Rb4PrAc3O8 (rubidium praseodymium actinium oxide) [R-3m, #166] by r2SCAN shifted to the HSE06 gap (remark: 4f levels left out) -> photon energy at which the direct absorption coefficient reaches 1 μm⁻¹ 4.57 eV, theoretical blueshift of the absorption onset from the bandgap 0.24 eV, photon energy at which the direct absorption coefficient reaches 10 μm⁻¹ 5.12 eV, α_direct at λ = 589 nm 0.00 per μm, η_max of an ideal 0.5 μm thick solar cell (direct transitions only) 0.0 %